amorphous phase of InGaZnO$_{4}$ (3 K/ps quench), In atom (neighbours O at 2.10, 2.12, 2.14, 2.16, 2.20 and 2.49 Å; nearest metal Ga at 3.34 Å; 2.63 Å from the defect) at interstitial H (charge +1; as a hydroxyl; nearest metals Zn at 2.4 Å, Zn at 2.5 Å, In at 2.6 Å, In at 2.8 Å and Ga at 3.3 Å) by r2SCAN ΔSCF (remark: not checked against measurements; a learned potential made the glass; without the cell's charged background, about 0.2 eV higher per unit of positive charge) => core-level In 3d binding-energy shift (relative to its element's mean in the defect-free film) 0.16 eV
low quartz (silica), Br replacing O (BrO), charge +1 by r²SCAN (remark: such values missed their lab check) => initial-state O 1s binding-energy shift from the perfect crystal (one atom 3.2 Å from the defect's centre, the 3rd highest in value of 3 sorts there) 0.70 eV, initial-state O 1s binding-energy shift from the perfect crystal (one atom 3.2 Å from the defect's centre, the 2nd highest in value of 3 sorts there) 1.39 eV, initial-state O 1s binding-energy shift from the perfect crystal (one atom 3.2 Å from the defect's centre, the highest in value of 3 sorts there) 1.49 eV, initial-state O 1s binding-energy shift from the perfect crystal (one atom 3.3 Å from the defect's centre) 0.70 eV